First-principles data

| Compound | Space group | Theory | Result |
|---|---|---|---|
| strontium hafnium nitride (Sr4HfN4) | #2 | r2SCAN | first-neighbor distance r(Hf–N) 2.07 Å; first-neighbor distance r(Sr–N) 2.56 Å |
| potassium lutetium chloride (K3LuCl6) | #148 | r²SCAN+rVV10 | first-neighbor distance r(Lu–Cl) 2.58 Å; first-neighbor distance r(K–Cl) 3.04 Å |
| C22H30MgN4O12 | #2 | r²SCAN+rVV10 | first-neighbor distance r(H–O) 0.98 Å; first-neighbor distance r(N–H) 1.02 Å; first-neighbor distance r(H–C) 1.08 Å; first-neighbor distance r(C–O) 1.23 Å; nearest-neighbour spacing d(C–C) 1.39 Å; first-neighbor distance r(Mg–O) 2.05 Å |
| intermetallic PdPt15Zn4 | #123 | r2SCAN | nearest-neighbour spacing d(Pt–Pt) 2.74 Å; first-neighbor distance r(Pt–Zn) 2.74 Å; first-neighbor distance r(Pd–Pt) 2.76 Å |
| intermetallic TiRuIr2 | #123 | r2SCAN | first-neighbor distance r(Ru–Ir) 2.72 Å; first-neighbor distance r(Ti–Ir) 2.72 Å |
| thallium cobalt scandium chloride (TlCoScCl6) | #5 | r²SCAN+U+rVV10 | first-neighbor distance r(Co–Cl) 2.45 Å; first-neighbor distance r(Sc–Cl) 2.49 Å; first-neighbor distance r(Tl–Cl) 3.14 Å |
| scandium nickel boride (ScNi4B) | #191 | r2SCAN | first-neighbor distance r(Ni–B) 1.99 Å; nearest-neighbour spacing d(Ni–Ni) 2.41 Å; first-neighbor distance r(Sc–B) 2.78 Å; first-neighbor distance r(Sc–Ni) 2.78 Å |
| K2ZrRe2N6 | C2/m | r2SCAN | first-neighbor distance r(Re–N) 1.76 Å; first-neighbor distance r(Zr–N) 2.19 Å; first-neighbor distance r(K–N) 3.04 Å |
| intermetallic La3IrSn2 | #62 | r2SCAN | first-neighbor distance r(Ir–Sn) 2.84 Å; first-neighbor distance r(La–Ir) 2.94 Å |
| cesium beryllium arsenide (CsBeAs) | #12 | r²SCAN+rVV10 | first-neighbor distance r(Be–As) 2.22 Å; first-neighbor distance r(Cs–Be) 3.50 Å |
| intermetallic Ba6RhAu2Zn | #146 | r2SCAN | first-neighbor distance r(Au–Zn) 2.61 Å; first-neighbor distance r(Rh–Au) 3.01 Å; first-neighbor distance r(Ba–Rh) 3.02 Å |
| intermetallic Ba2NiIrIn4 | #38 | r2SCAN | first-neighbor distance r(Ni–In) 2.71 Å; first-neighbor distance r(Ir–In) 2.79 Å; first-neighbor distance r(Ba–Ni) 3.13 Å; first-neighbor distance r(Ba–Ir) 3.15 Å |
| Tl5IBr4 | I4/mmm | r²SCAN+rVV10 | first-neighbor distance r(Tl–Br) 3.27 Å; first-neighbor distance r(Tl–I) 3.34 Å |
| iron silver nitride (Fe3AgN) | #221 | r2SCAN | first-neighbor distance r(Fe–N) 1.94 Å; first-neighbor distance r(Fe–Ag) 2.74 Å |
| intermetallic FeCo14Ir | #38 | r2SCAN | nearest-neighbour spacing d(Co–Co) 2.44 Å; first-neighbor distance r(Co–Ir) 2.50 Å; first-neighbor distance r(Fe–Co) 2.50 Å |
| intermetallic CaMg2Ir | #62 | r2SCAN | first-neighbor distance r(Mg–Ir) 2.72 Å; first-neighbor distance r(Ca–Ir) 2.92 Å |
| intermetallic Sc2Zr3Co2 | #12 | r2SCAN | first-neighbor distance r(Zr–Co) 2.60 Å; first-neighbor distance r(Sc–Co) 2.69 Å |
| barium copper germanide (BaCu2Ge) | #194 | r2SCAN | first-neighbor distance r(Cu–Ge) 2.48 Å; first-neighbor distance r(Ba–Cu) 3.16 Å |
| CuHPO3·2H2O | #19 | r2SCAN | first-neighbor distance r(H–O) 0.97 Å; first-neighbor distance r(H–P) 1.39 Å; first-neighbor distance r(P–O) 1.53 Å; first-neighbor distance r(Cu–O) 1.94 Å |
| Li2BiSbSe4 | #10 | r2SCAN | first-neighbor distance r(Li–Se) 2.81 Å; first-neighbor distance r(Sb–Se) 2.89 Å; first-neighbor distance r(Bi–Se) 2.94 Å |
| silver lead zirconium chloride (Ag2PbZrCl8) | #2 | r²SCAN+rVV10 | first-neighbor distance r(Zr–Cl) 2.45 Å; first-neighbor distance r(Ag–Cl) 2.51 Å; first-neighbor distance r(Pb–Cl) 2.82 Å |
| intermetallic BaSr3Zn4 | #123 | r2SCAN | first-neighbor distance r(Sr–Zn) 3.37 Å; first-neighbor distance r(Ba–Zn) 3.45 Å |
| Tl2UGeSe4 | #10 | r²SCAN+rVV10 | first-neighbor distance r(U–Se) 2.79 Å; first-neighbor distance r(Ge–Se) 2.83 Å; first-neighbor distance r(Tl–Se) 3.26 Å |
| intermetallic Sr6Au3Zn | #11 | r2SCAN | first-neighbor distance r(Au–Zn) 2.81 Å; nearest-neighbour spacing d(Au–Au) 2.98 Å; first-neighbor distance r(Sr–Au) 3.11 Å |
| V2Cr4C3P3 | #15 | r2SCAN | first-neighbor distance r(Cr–C) 2.04 Å; first-neighbor distance r(V–C) 2.06 Å; first-neighbor distance r(Cr–P) 2.40 Å |
| CsCeS2F | #11 | r²SCAN+rVV10 | first-neighbor distance r(Ce–F) 2.13 Å; first-neighbor distance r(Ce–S) 2.69 Å; first-neighbor distance r(Cs–F) 2.89 Å |
| NdGdCu2O2S2 | P4mm | r2SCAN | first-neighbor distance r(Gd–O) 2.26 Å; first-neighbor distance r(Nd–O) 2.32 Å; first-neighbor distance r(Cu–S) 2.38 Å |
| Hf6C2N3 | #162 | r2SCAN | first-neighbor distance r(Hf–C) 2.25 Å; first-neighbor distance r(Hf–N) 2.29 Å |
| intermetallic SrCo2Ga2 | #70 | r2SCAN | first-neighbor distance r(Co–Ga) 2.36 Å; first-neighbor distance r(Sr–Ga) 3.20 Å |
| lithium protactinium neptunium sulfide (Li3PaNp3S8) | #166 | r2SCAN | first-neighbor distance r(Pa–S) 2.73 Å; first-neighbor distance r(Li–S) 2.78 Å; first-neighbor distance r(Np–S) 2.80 Å |
| intermetallic Th3Pt | #63 | r2SCAN | first-neighbor distance r(Th–Pt) 2.94 Å |
| Ti4Cu3Zn2 | C2/m | r2SCAN | nearest-neighbour spacing d(Cu–Cu) 2.50 Å; first-neighbor distance r(Cu–Zn) 2.57 Å; first-neighbor distance r(Ti–Cu) 2.61 Å |